Calculations on nitrogen incorporated on the carbon sublattice in Mn3GeC (I4/mcm, tetragonal) (on 1 of 8 sublattice sites) with r2SCAN meta-GGA yield a near-Fermi-level density of states (DOS, window half-width ≈ 0.4 eV) of 0.478 states/eV per atom, a degree of spin polarisation around EF of -4.30 %, a total magnetic moment per cell of 60.83 μB and a highest spin moment of any atom of 3.259 μB.

Calculations on a neutral gallium monovacancy (site 3 of 3) in Y2IrPd3Ga4 (P-4m2, tetragonal) (cell size N_atoms = 30) with r2SCAN+SOC yield a near-Fermi-level density of states (DOS, window half-width ≈ 0.4 eV) of 0.507 states/eV per atom.

Calculations on tin incorporated on the niobium sublattice (site 2 of 3) in TiNb7 (I4/mmm, tetragonal) (on 1 of 28 sublattice sites) with optPBE-vdW yield a near-Fermi-level density of states (DOS, window half-width ≈ 0.4 eV) of 1.376 states/eV per atom.

With HISS, we obtain for hexagonal Ti3Sn a near-Fermi-level density of states (DOS, window half-width ≈ 0.4 eV) of 0.734 states/eV per atom.

With r2SCAN meta-GGA, we obtain for iridium incorporated on the ruthenium sublattice in Ba3SrRu2O9 (P-3m1, trigonal) (on 1 of 6 sublattice sites) (remark: doubtful) a near-Fermi-level density of states (DOS, window half-width ≈ 0.4 eV) of 0.155 states/eV per atom, a degree of spin polarisation around EF of 0.50 %, a total magnetic moment per cell of 12.93 μB and a highest spin moment of any atom of 1.976 μB.

With DFT-LDA, we obtain for Sc4P3Te (P63/mmc) a near-Fermi-level density of states (DOS, window half-width ≈ 0.4 eV) of 0.270 states/eV per atom.

With HSE06 hybrid DFT, we obtain for hafnium incorporated on the tantalum sublattice in ordered Ta0.5Nb0.5Ru3 (I4/mmm, tetragonal) (on 1 of 4 sublattice sites) a near-Fermi-level density of states (DOS, window half-width ≈ 0.4 eV) of 0.876 states/eV per atom.

Calculations on TiMoSe2Te2 (P3m1, trigonal) with rev-vdW-DF2 yield a near-Fermi-level density of states (DOS, window half-width ≈ 0.4 eV) of 0.441 states/eV per atom.